Computed values

| Compound | Case | Theory | Remark | Product-state length of the newly formed Sn–S bond [Å] |
|---|---|---|---|---|
| hydroxylated rutile SnO2(110), with 4.7 terminal OH and 4.7 bridging OH per nm² | reaction OH* + BuSH → SBu* + H2O (BuSH = butanethiol), 1.29 nm² surface unit cell | r2SCAN+rVV10 | sensitive to the slab's thickness | 2.48 |